DFT results

compound, symmetry, case, functional, remark, substitution energy [eV]
Ga5Al3N7P, P3m1, "In substituting for Ga (site 3 of 5), 1 in 15", r2SCAN meta-GGA, -, 1.3
Cr2WMoC4, "Pmm2, #25", "point defect Ni_Cr (site 2 of 2), 1 in 8", rVV10, doubtful: it includes the strain energy of another functional's geometry, 2.3